Computed values

Au self-diffusion in bulk fcc Au | RPBE (remark: the same calculation in r2SCAN missed its lab check) | migration barrier of the Au vacancy: 0.46 eV | migration barrier of the Au self-interstitial: 0.02 eV